Calculated properties

With r2SCAN+rVV10, we obtain for Hf₈B₃Te₆ (R3̄m) (remark: the magnetic order is undecided) a max. atomic moment of 0.36 μB, a magnetization of 0.06 T, a Fermi-level spin polarization magnitude of 2 % and a min(E_non-FM) − E_FM of -0.1 meV per magnetic atom.
With r2SCAN+U+rVV10, we obtain for iron tellurate (P4₂/mnm) a max. atomic moment of 4.01 μB, a magnetization of 0.00 T and a min(E_non-FM) − E_FM of -88 meV per magnetic atom. When it is measured, the ordered moment is 4.2 μB (tetragonal, for Fe, neutron diffraction).
With r2SCAN+U, we obtain for NaNiBO₃ (C2/c) a max. atomic moment of 1.72 μB, a magnetization of 0.00 T and a min(E_non-FM) − E_FM of -6 meV per magnetic atom.
With r²SCAN, we obtain for Rh2VGe (I4/mmm) a max. atomic moment of 1.25 μB, a magnetization of 0.30 T, a Fermi-level spin polarization magnitude of 57 % and a min(E_non-FM) − E_FM of 4.1 meV per magnetic atom.
With r²SCAN, we obtain for MnNi₂Zn₂ (R3̄m) a max. atomic moment of 3.61 μB, a magnetization of 0.00 T, a Fermi-level spin polarization magnitude of 0.0 % and a min(E_non-FM) − E_FM of -13 meV per magnetic atom.
With r²SCAN, we obtain for TaCoP (Pnma) a max. atomic moment of 0.71 μB, a magnetization of 0.23 T, a Fermi-level spin polarization magnitude of 12 % and a min(E_non-FM) − E_FM of 18.5 meV per magnetic atom.
Calculations on patronite VS4 (C2/c) with r2SCAN+rVV10 yield a max. atomic moment of 0.96 μB, a magnetization of 0.00 T and a min(E_non-FM) − E_FM of -117 meV per magnetic atom.
Calculations on RbV₂F₆ (Fm3̄m) with r2SCAN+U yield a max. atomic moment of 2.12 μB, a magnetization of 0.00 T and a min(E_non-FM) − E_FM of -8.3 meV per magnetic atom.